{"compound": "non-crystalline InGaZnO4", "system": "O atom (bonded to 2 In and 1 Ga; 3.91 Å from the defect) at interstitial H (charge -1; as H on metal; nearest metals In at 1.9 Å, In at 2.0 Å, Zn at 3.3 Å, Zn at 3.3 Å and Ga at 3.3 Å)", "method": "DFT (r2SCAN)", "remark": "not checked against measurements; a learned potential made the glass; usually not the lowest form at this charge; without the cell's charged background, about 0.2 eV higher per unit of positive charge; with the core hole its sign may differ", "ΔE_B(O 1s, initial state) with respect to the pristine-film O average [eV]": -0.62, "O 1s BE shift (initial state only, same atom, defective minus pristine) [eV]": -0.04}